First-principles data

Formula  Space group  Theory  Elastic stiffness constant C13 [GPa]  Elastic stiffness constant C33 [GPa]  Elastic stiffness constant C44 [GPa]  ν (Hill average)
AuGaS2  R-3m  DFT-PBEsol  54.92  327.7  8.87  0.368